DFT results

formula & case & theory & S–Ge separation averaged over 2 neighbours of the defect's sulfur atom (64-site supercell, single-k-point sampling) [angstrom] \\
\hline
Ge-I & S$_\text{Ge}$–Bi$_\text{Ge}$, at the experimental lattice constant, q = -1, point group Cs & RPBE & 2.303 \\